DFT results

Al incorporated on the Pt sublattice (11-fold site) in beta-diplatinum silicide (5.56% Al substitution) was studied in PBEsol, where its D(E) averaged from about 0.4 eV below to about 0.4 eV above E$_{F}$ equals 0.197 states/eV per atom.
Within r2SCAN+SOC, Sn incorporated on the Al sublattice (next to 3 As and 1 Sb) in Al$_{3}$Ga$_{2}$As$_{2}$Sb$_{3}$ (R3m, rhombohedral) (1 in every 12 substituted) is found to have a substitution energy of 1.32 eV.